Formula; Space group; System; Method; Remark; Result
Fe3Ni3Pt2; Pmmm; -; r²SCAN with spin–orbit coupling; -; "Pt orbital moment for magnetization along the b axis 0.095 Bohr magnetons; m_orb(Pt) for M ∥ c 0.085 Bohr magnetons"
Sr2SnMoO6; P21/c; -; HSE; -; computed bandgap 1.41 eV
NiGe3P4; I-42m; -; GW (G0W0@HSE06); -; computed Eg (direct) 0.50 eV
pyrochlore La2Zr2O7(110)/cubic PbTiO3(110) junction; -; -; r²SCAN+rVV10; -; separation work 1.02 J m⁻²
Cu3Au4Al; I4/mmm; 197Au Mössbauer spectrum; r²SCAN; -; "Au quadrupole splitting -0.66 mm/s; electric field gradient (EFG) Vzz at gold nuclei -5.99 ×10²¹ V/m²; asymmetry parameter η of the Au EFG tensor 0.53"
α-quartz GeO2; P3121; Y on Ge's site next to Y on Ge's site; HSE; shallow levels aren't counted; maximum stable charge 0 e
BaCoAuP; P4/nmm; -; r²SCAN with spin–orbit coupling; -; "MAE/V -0.095 MJ/m³; magnetocrystalline anisotropy energy -0.051 meV per magnetic atom"
C6H3ClN3S2Se2; P212121; -; r²SCAN+rVV10; -; "number of electrons in occupied 4p states per Se atom 3.7; mean energy of the filled selenium 4p states measured from the valence band edge -4.41 eV; number of electrons in occupied 3p states per S atom 3.6; mean energy of the filled sulfur 3p states measured from the valence band edge -4.75 eV; number of electrons in occupied 3p states per Cl atom 5.0; mean energy of the filled chlorine 3p states measured from the valence band edge -5.29 eV"
Cs2Li2CoO4; P-1; -; r²SCAN with spin–orbit coupling; -; "local orbital moment on Co with [1 −0.60 −0.96] as the spin quantisation axis 0.039 Bohr magnetons; local orbital moment on Co with [1 0.52 0.08] as the spin quantisation axis 0.038 Bohr magnetons"
La2Pt4GeSb3; P-4m2; -; r²SCAN; -; asymmetry parameter η of the La EFG tensor 0.16
RbPuIrO6; C2/m; -; r²SCAN+U; -; "modulus of the iridium nuclear quadrupole coupling e²Qq/h 262 MHz; highest NQR transition frequency for Ir 134 MHz"
Ti2FeNiIr2In2; P-4m2; -; r²SCAN with spin–orbit coupling; -; "m_orb(Fe) for M ∥ c 0.060 Bohr magnetons; Fe orbital moment for magnetization along the a axis 0.059 Bohr magnetons"
MoNiPt6; C2/m; -; r²SCAN with spin–orbit coupling; -; "m_orb(Mo) for M ∥ [4 0 −1] 0.027 Bohr magnetons; m_orb(Ni) for M ∥ [4 0 −1] 0.049 Bohr magnetons; local orbital moment on Mo with [0.54 0 1] as the spin quantisation axis 0.017 Bohr magnetons; local orbital moment on Ni with [0.54 0 1] as the spin quantisation axis 0.023 Bohr magnetons"
YHg3; P63/mmc; -; r²SCAN; -; "electric field gradient (EFG) Vzz at mercury nuclei 13.3 ×10²¹ V/m²; asymmetry parameter η of the Hg EFG tensor 0.99; modulus of the mercury nuclear quadrupole coupling e²Qq/h 125 MHz; highest NQR transition frequency for Hg 71.9 MHz"
Ti6MnGe2; P-62m; -; r²SCAN with spin–orbit coupling; -; "MAE/V -0.029 MJ/m³; magnetocrystalline anisotropy energy -0.026 meV per magnetic atom"
amorphous Se91Sb9; -; -; r²SCAN+rVV10; -; "mean coordination number (MCN) 2.094; formation energy per atom (E_form) 0.025 eV/atom"
K5AuAs2; P63/mmc; negative charge carriers (e⁻); r²SCAN with spin–orbit coupling; The undoped crystal's own electrons and holes change the coefficient by 10 μV/K or more up to 10¹⁸ per cm³ at 900 K, and the second set's often at heavier doping and lower temperature too. Those values hang on the gap, and on giving electrons and holes the same relaxation time. r2SCAN usually makes a gap too narrow. HSE06 gives these bands a gap of 1.00 eV; "maximum S²σ/τ at 300 K 2.3 ×10¹⁰ W/(m K² s); maximum S²σ/τ at 900 K 12 ×10¹⁰ W/(m K² s)"
K3NaPd2F9; P-3m1; -; r²SCAN shifted to the HSE06 gap; -; optical constant n at 589 nm 1.73
BiIn2S4; P4/nnc; -; r²SCAN+rVV10 and r²SCAN; -; hole polaron effective mass 3.7 mₑ
CrMn2Pd9; P4/mmm; -; r²SCAN with spin–orbit coupling; -; "MAE/V -0.097 MJ/m³; magnetocrystalline anisotropy energy -0.036 meV per magnetic atom"
LaPdAu; Cmcm; 197Au Mössbauer spectrum; r²SCAN; -; "Au quadrupole splitting -1.48 mm/s; electric field gradient (EFG) Vzz at gold nuclei -13.9 ×10²¹ V/m²; asymmetry parameter η of the Au EFG tensor 0.12"
LaCeCu2O2S2; P4mm; -; r²SCAN; -; "electric field gradient (EFG) Vzz at lanthanum nuclei 5.03 ×10²¹ V/m²; asymmetry parameter η of the La EFG tensor 0.14; modulus of the lanthanum nuclear quadrupole coupling e²Qq/h 25.0 MHz; highest NQR transition frequency for La 5.35 MHz; electric field gradient (EFG) Vzz at copper nuclei 0.81 ×10²¹ V/m²; asymmetry parameter η of the Cu EFG tensor 0.58"
Bi2Ge3S6; R3m; -; HSE06 with spin–orbit coupling; -; "Seebeck coefficient Sc of the undoped material at 300 K 5 uV/K; Seebeck coefficient Sc of the undoped material at 600 K 16 uV/K; Seebeck coefficient Sc of the undoped material at 900 K 34 uV/K"
La2CoCuAu; Cmcm; -; r²SCAN; -; "asymmetry parameter η of the La EFG tensor 0.37; asymmetry parameter η of the Co EFG tensor 0.22"
amorphous Ge79Bi21 oxide; -; -; r²SCAN; a learned potential made the glass; static relative permittivity εr 8.845
Y2MgRu2; Immm; -; r²SCAN; -; AFM ordering temperature (TN) 86 K
Bi2ZnMnO6; R3; -; r²SCAN+U; -; "rms thermal displacement of Bi atoms parallel to c at 298 K 0.076 angstrom; 298 K rms displacement ⟨u_⊥c²⟩^(1/2) of bismuth atoms 0.086 angstrom; rms thermal displacement of Zn atoms parallel to c at 298 K 0.086 angstrom; 298 K rms displacement ⟨u_⊥c²⟩^(1/2) of zinc atoms 0.081 angstrom; rms thermal displacement of Mn atoms parallel to c at 298 K 0.066 angstrom; 298 K rms displacement ⟨u_⊥c²⟩^(1/2) of manganese atoms 0.065 angstrom"
RbSn2(PO4)3; R-3; hole transport; r²SCAN with spin–orbit coupling; The holes are so heavy that they may hop rather than move in bands, which the calculation assumes; "maximum S²σ/τ at 300 K 4.9 ×10¹⁰ W/(m K² s); maximum S²σ/τ at 600 K 5.4 ×10¹⁰ W/(m K² s); maximum S²σ/τ at 900 K 6.1 ×10¹⁰ W/(m K² s)"
film of a-Ti0.8La0.2O1.9 on GaN; -; -; r²SCAN; a learned potential made the glass; "dielectric layer mass density 4.025 g/cm³; ε_inf (insulator) 4.558"
amorphous Co76P24; -; -; r²SCAN; a learned potential made the glass; modulus of elasticity in tension 152.225 GPa
film of TaN(10-10) (P-62m) on cubic AlAs(110); -; -; r²SCAN+rVV10 with HSE06 band edges; this method failed a lab check: a barrier's change between two metals on one substrate; "ΦBn 0.75 eV; ΦBp 1.23 eV"
Mg5AgAu2; Pbam; 197Au Mössbauer spectrum; r²SCAN; -; "Au quadrupole splitting -0.51 mm/s; electric field gradient (EFG) Vzz at gold nuclei -4.44 ×10²¹ V/m²; asymmetry parameter η of the Au EFG tensor 0.69"